Calculated properties

With DFT (r2SCAN), we obtain for Al5Rh3NiO [No. 119] a magnetic moment of 0.0 μ_B/atom.
Calculations on La6AgBi5 [C2/m] with DFT (r2SCAN) yield a magnetic moment of 0.0 μ_B/atom.
With r²SCAN+rVV10, we obtain for KTi2W3In2 [P4/nmm] a magnetic moment of 0.0 μ_B/atom.
Calculations on AlHg2CuSe4 [No. 82] with HSE06+D3 yield a magnetic moment of 0.0 μ_B/atom.
Calculations on Mo2SiO4 [No. 70] with r²SCAN+U yield a magnetic moment of 0.0 μ_B/atom.
Calculations on Zn2Ni4Y [No. 139] with DFT (r2SCAN) yield a magnetic moment of 0.0 μ_B/atom.
With DFT (r2SCAN), we obtain for Co3Th [No. 194] a magnetic moment of 0.7 μ_B/atom.
With DFT (r2SCAN), we obtain for CdSr3LiAsS3 [No. 160] a magnetic moment of 0.0 μ_B/atom.